First-principles data

formula	symmetry	system	functional	average volume per atom [A^3/atom]
TiNi15Al4	P4/mmm	+1.5% biaxial strain in the (110) plane	DFT (PBEsol)	11.2